Q: What does DFT (LDA) give for a neutral In-on-Sb antisite in InAlSbBi in R3m (28-atom cell, from the pure elements) (remark: doubtful: it includes the strain energy of another functional's geometry)?
A: The ΔEf is 1.58 eV.

Q: What does DFT (r2SCAN) give for a neutral vacant In site (site 3 of 6) in In8TeSeS6 in Cm (32-atom cell, from the pure elements)?
A: The ΔEf is 3.78 eV.

Task: estimate the SevenNet-l3i5+D3(BJ) (machine-learned potential) result for a neutral F vacancy in matlockite-type BaFCl in P4/nmm (24-atom cell, from the pure elements).
Answer: ΔEf 5.44 eV

Q: What does DFT (r2SCAN) give for a neutral vacant Al site (site 2 of 5) in Ti3Co4Al5 in Pm (24-atom cell, from the pure elements)?
A: The ΔEf is 1.93 eV.

Task: estimate the AM05 result for a neutral vacant N site (site 2 of 4) in germanium(IV) nitride (Ge3N4) in P31c (28-atom cell, Ge-rich).
Answer: ΔEf 2.42 eV

Q: What does DFT (LDA) give for a neutral Ga vacancy in InGaO3 in R3c (40-atom cell, from the pure elements)?
A: The ΔEf is 9.81 eV.

Q: What does MACE-MPA-0 (machine-learned potential) give for a neutral vacant O site in low quartz (silicon dioxide) (27-atom cell, O-rich)?
A: The ΔEf is 5.94 eV.

Task: estimate the DFT (LDA) result for a neutral vacant O site in Mn2OS in R-3m (28-atom cell, from the pure elements) (remark: not the ground state; doubtful: it includes the strain energy of another functional's geometry).
Answer: ΔEf 4.24 eV

Task: estimate the MACE-MPA-0+D3(BJ) (machine-learned potential) result for a neutral Ga vacancy (site 1 of 2) in gamma-GaSe in R3m (under +2% of biaxial strain in the (0001) plane, 28-atom cell, Se-rich).
Answer: ΔEf 1.11 eV

Task: estimate the DFT-PBEsol result for a neutral Te vacancy (site 3 of 4) in Cd5SeTe4 in Cm (30-atom cell, from the pure elements).
Answer: ΔEf 2.49 eV

Task: estimate the PW91 result for a neutral vacant In site in In2Cu in Fm-3m (24-atom cell, Cu-rich) (remark: doubtful).
Answer: ΔEf 1.34 eV

Task: estimate the DFT (r2SCAN) result for a neutral vacant Hf site in Hf2CN in P-3m1 (36-atom cell, from the pure elements).
Answer: ΔEf 6.06 eV

Task: estimate the DFT-PBEsol result for a neutral In-on-Ga antisite in In2GaP3 in Imm2 (30-atom cell, from the pure elements).
Answer: ΔEf 0.40 eV

Q: What does DFT-PBEsol give for a neutral Fe-on-Pd antisite in L12 Pd3Fe in Pm-3m (32-atom cell, Pd-rich)?
A: The ΔEf is 0.55 eV.

Task: estimate the rev-vdW-DF2 result for a neutral vacant Si site (site 1 of 3) in Ge3Si3N8 in Pm (28-atom cell, from the pure elements) (remark: doubtful: it includes the strain energy of another functional's geometry).
Answer: ΔEf 11.49 eV

Q: What does PET-OMAD-S (machine-learned potential) give for a neutral vacant Zr site in ZrMo2 in I4_1/amd (under -0.8% of biaxial strain in the (001) plane, 24-atom cell, Zr-rich)?
A: The ΔEf is 4.83 eV.

Task: estimate the MACE-MPA-0+D3(BJ) (machine-learned potential) result for a neutral S-on-W antisite in WMoSSe3 in P3m1 (24-atom cell, from the pure elements).
Answer: ΔEf 4.57 eV

Task: estimate the DFT-PBEsol result for a neutral vacant N site in Nb2CN in R-3m (28-atom cell, from the pure elements) (remark: doubtful: it includes the strain energy of another functional's geometry).
Answer: ΔEf 1.88 eV

Q: What does MACE-MPA-0 (machine-learned potential) give for a neutral vacant Sc site (site 1 of 2) in Sc2InAl3N6 in Amm2 (24-atom cell, from the pure elements)?
A: The ΔEf is 7.33 eV.

Task: estimate the r2SCAN+rVV10 result for a neutral S-on-W antisite (site 2 of 2) in W3MoS8 in Imm2 (24-atom cell, from the pure elements) (remark: doubtful: it includes the strain energy of another functional's geometry).
Answer: ΔEf 6.21 eV

Q: What does PET-OMat-S (machine-learned potential) give for a neutral N vacancy (site 1 of 2) in orthorhombic MgSiN2 in Pna21 (32-atom cell, from the pure elements)?
A: The ΔEf is 4.52 eV.

Q: What does r2SCAN+rVV10 give for a neutral P vacancy in AlPS2Se2 in P-4 (24-atom cell, from the pure elements) (remark: doubtful: it includes the strain energy of another functional's geometry)?
A: The ΔEf is 4.51 eV.

Task: estimate the r2SCAN+D4 result for a neutral O interstitial in tetraindium tritelluride (In4Te3) in R-3m (28-atom cell, In-rich) (remark: doubtful: it includes the strain energy of another functional's geometry).
Answer: ΔEf -2.20 eV

Q: What does AM05 give for a neutral P-on-B antisite (next to 3 N and 1 P) in B2NP in R3m (28-atom cell, from the pure elements) (remark: doubtful: it includes the strain energy of another functional's geometry)?
A: The ΔEf is 1.94 eV.